Calculated properties

Task: estimate the r2SCAN with HSE06 band edges result for antisite oxygen on the arsenic sublattice in Ba3(BO3)As in P6_3/mmc (under the most favorable growth conditions for the defect).
Answer: formation energy (E_F = E_g/2) 1.56 eV

Task: estimate the r2SCAN with HSE06 band edges result for a selenium interstitial in LaSeF in P6_3/mmc (under the most favorable growth conditions for the defect) (remark: further charges may be stable).
Answer: formation energy (E_F = E_g/2) 2.42 eV

Q: What does r2SCAN+rVV10 with HSE06 band edges give for interstitial hydrogen in MoTe2 in P-6m2 (under the most favorable growth conditions for the defect)?
A: The formation energy (E_F = E_g/2) is 1.13 eV.

Task: estimate the r2SCAN+rVV10 with HSE06 band edges result for zirconium substituting for yttrium in YCuTe2 in P3m1 (under the most favorable growth conditions for the defect).
Answer: formation energy (E_F = E_g/2) 1.05 eV

Task: estimate the r2SCAN+rVV10 with HSE06 band edges result for selenium substituting for tellurium in ScSiTe3 in P-31m (under the most favorable growth conditions for the defect).
Answer: formation energy (E_F = E_g/2) 0.15 eV

Q: What does r2SCAN with HSE06 band edges give for interstitial Ti in TiO2-II in Pbcn (in the growth that favours it most) (remark: further charges may be stable)?
A: The formation energy (E_F = E_g/2) is -3.53 eV.

Q: What does r2SCAN with HSE06 band edges give for the potassium vacancy in KBaYSi2O7 in P2_1/c (under the most favorable growth conditions for the defect) (remark: further charges may be stable)?
A: The formation energy (E_F = E_g/2) is -0.20 eV.

Task: estimate the r2SCAN with HSE06 band edges result for lithium substituting for mercury in Cu2HgO4 in I4_1/a (host decomposition products as atomic reservoirs) (remark: further charges may be stable).
Answer: formation energy (E_F = E_g/2) 1.43 eV

Task: estimate the r2SCAN with HSE06 band edges result for the sulfur vacancy in Cu2Al2SeS3 in C2 (4c site (0.25, 0.27, 0.74), most favorable growth conditions for this defect) (remark: further charges may be stable).
Answer: formation energy (E_F = E_g/2) 2.19 eV

Task: estimate the r2SCAN with HSE06 band edges result for chlorine substituting for sulfur in SrMg2S3 in P-3m1 (Wyckoff position 1b at (0, 0, 0.5), most favourable chemical potential limit for the defect).
Answer: formation energy (E_F = E_g/2) -0.54 eV

Q: What does r2SCAN with HSE06 band edges give for fluorine substituting for oxygen in cubic ZrOS (under the most favorable growth conditions for the defect) (remark: further charges may be stable)?
A: The formation energy (E_F = E_g/2) is -0.22 eV.

Q: What does r2SCAN with HSE06 band edges give for tin substituting for bismuth in half-Heusler YPdBi (under the most favorable growth conditions for the defect) (remark: Its formation energy is below zero at every Fermi level, so either the crystal takes up this defect in bulk, or a competing phase that would limit it isn't listed)?
A: The formation energy (E_F = E_g/2) is -0.43 eV.